Task: estimate the GGA-PBE result for wurtzite SiC (remark: doubtful: it includes the strain energy of another functional's geometry).
Answer: total energy with respect to the R3m structure 2.74 meV atom⁻¹